DFT results

## W₃NbSe₅Te₃ [P3m1], -1.5% [0001] uniaxial strain
HSE06 results
computed energy gap: 0.0 eV

## K₄Na₂SbBi [P6̄m2]
PBEsol results
computed energy gap: 0.2 eV